Computed values

r²SCAN gives bismuth vanadium oxide (Bi$_{6}$VO$_{12}$) (R$\bar{3}$, #148) a net magnetic moment of 0.00 μB/atom.
r²SCAN gives indium gallium antimonide (InGa$_{2}$Sb$_{3}$) (Cc, #9) a volume of 30.8 Å³/atom.
Boltzmann equation in r²SCAN predicts that Ag$_{2}$TeS$_{3}$ (Cc, #9) has a mean width of the phonons, as a share of their frequency, at 300 K by the Boltzmann equation in r2SCAN of 11.75 %.
r²SCAN gives Ge2Te3 (C2/m) a density of 4.51 g/cm³, an energy above competing phases of 21 meV/atom and a cohesive energy of 2.95 eV/atom.